BaCsSb(10-12) surface (P6₃/mmc) by r2SCAN meta-GGA → surface energy 0.33 J/m2
C₈LuMo₄Sc₃ (P-3m1) by linear response in r²SCAN → electron-phonon coupling λ 1.85
InLiPtTi (F-43m) by r2SCAN meta-GGA → computed band gap 1.12 eV
Mg₆N₄O₅TaTi₂ (P-3m1) by r2SCAN meta-GGA → width of the clear window above the lowest plasmon 0.00 eV, width of the hyperbolic range of photon energy 0.69 eV, chroma C* 46, lightness L* 62, redness a* 24, yellowness b* 39
Cl₈Na₂Pb₃ (C2/m) by r²SCAN+rVV10 → formation energy -1.59 eV/atom
GePdSiY (Cmcm) by r²SCAN+rVV10 → shear modulus 41 GPa, Young's modulus 111 GPa
Pd3S (Cmcm), spin-orbit: if heavy by r2SCAN meta-GGA → resistivity at 300 K of a square wire 8 nm wide in r2SCAN, with any correction for spin-orbit coupling 35.5 μΩ cm
Ca2ZnAs2 (Pm) by r2SCAN meta-GGA → magnetic moment 0.00 μB/atom
LaTiO₂N (LTON) (I2₁2₁2₁) by r2SCAN meta-GGA → magnetic moment 0.00 μB/atom
BiPdSe₃Y₄ (R3m) by r²SCAN+rVV10, from the optical spectrum → plasma energy of the free electrons 3.40 eV
AgCaO₄V (Pnma) by r2SCAN meta-GGA → bulk modulus 60 GPa
CuF₂Na (R-3m) by HSE06+D3 → computed least direct gap 4.97 eV, density 3.73 g/cm³, energy above competing phases 137 meV/atom
Cs₅NiO₆ (P-1) by r²SCAN+U → formation energy -1.20 eV/atom
HLaTe (P-6m2) by HSE06 hybrid DFT → computed band gap 2.46 eV
Se₂TaTl₃ (R3m) by r²SCAN+rVV10 → bulk modulus 46 GPa
GaPSeSi (R3m) by r²SCAN+rVV10 → shear modulus 25 GPa, Young's modulus 62 GPa
PbSb2Te4 (R-3m) by r²SCAN+rVV10 → density 6.87 g/cm³, energy above competing phases 7 meV/atom, cohesive energy 2.90 eV/atom
LiN₇Ti₆ (R-3) by r2SCAN meta-GGA → bulk modulus 267 GPa
Ti2Ta2O9 (C2/m) by r2SCAN meta-GGA → shear modulus 55.8 GPa, Young's modulus 145 GPa
Ga₂Se₅ (I4/m), gap: own, wavelength: 800, thickness: 500 by r²SCAN with independent particles and r²SCANh's gap → spread of the onset of absorption between polarisations 0.10 eV, absorption coefficient at 800 nm 0.00 per μm, limiting solar efficiency of a film 500 nm thick 13.2 %, electronic permittivity by independent particles 9.27
Cs₃Hf₂KO₆ (P6₃/mcm) by DD-r²SCANH with spin-orbit coupling → computed band gap 5.49 eV
B8 magnesium telluride by perturbation theory (r²SCAN) → electronic permittivity, as AMSET was given it 7.6
Si2O3Br2 (R3), temperature: 300 by HSE06 hybrid DFT → lattice thermal conductivity in its best direction at 300 K by the Boltzmann equation in HSE06 1.05 W/(m K), mean lattice thermal conductivity with one isotope of each element at 300 K by the Boltzmann equation in HSE06 0.98 W/(m K), share of the heat-carrying phonons' scattering that is by four-phonon collisions at 300 K by the Boltzmann equation in HSE06 22.2 %, free path beyond which half of the heat is carried at 300 K by the Boltzmann equation in HSE06 2.7 nm, lattice thermal conductivity along a at 300 K by the Boltzmann equation in HSE06 1.05 W/(m K), lattice thermal conductivity along b at 300 K by the Boltzmann equation in HSE06 1.05 W/(m K)
KSrTiTaO6 (Cm) by r²SCAN+rVV10 → formation energy -3.25 eV/atom
Li2Pd3 (R-3m) by r2SCAN meta-GGA → volume 14.0 Å³/atom
InPb₃Te₄ (Fm-3m) by r²SCAN+rVV10 → density 7.72 g/cm³, energy above competing phases 33 meV/atom, cohesive energy 3.17 eV/atom
3R beta-indium sesquiselenide by TASK → computed excess of the least direct gap over the band gap in TASK 0.06 eV
CsEr2TaW2O12 (C2/c) by PBE0 → density 5.41 g/cm³, energy above competing phases 46 meV/atom
Bi₂Ti₄O₁₁ (bismuth tetratitanate) (C2/c) by r2SCAN meta-GGA → formation energy -2.75 eV/atom
NaCuO₂ (sodium cuprate(III)) (P2₁/c) by r²SCAN+U → share of the heat-carrying phonons' scattering that is by four-phonon collisions at 300 K by the Boltzmann equation in r2SCAN+U 7.6 %
AsCuSeTe (P2₁/m) by r2SCAN meta-GGA → volume 24.2 Å³/atom
CH₂B₃N₃(010) surface (Pmm2) by r²SCAN+rVV10 → surface energy 0.16 J/m2